DFT results

- Si2 V1 W1 (No. 107): DFT (r2SCAN) mass density 7.84 g cm⁻³, formation energy with respect to competing phases 346 meV atom⁻¹, cohesive energy 5.58 eV per atom, electronic density of states at the Fermi level N(E$_{F}$) 0.63 per eV per atom